Compound, Space group, Functional, Remark, Result
BaLaSiN3, "Cmce, #64", DD-r²SCANH with spin-orbit coupling, -, calculated energy gap 2.83 eV
CaMgAl2Si2N6(1 1 0), "Pc, #7", r²SCAN, may be polar, surface energy σ 1.96 J m-2
TiTaN3, "Cmcm, #63", GGA-PBEsol, -, magnetization M 0.00 μ_B/atom
WO3, P-3c1, r²SCAN, -, magnetization M 0.00 μ_B/atom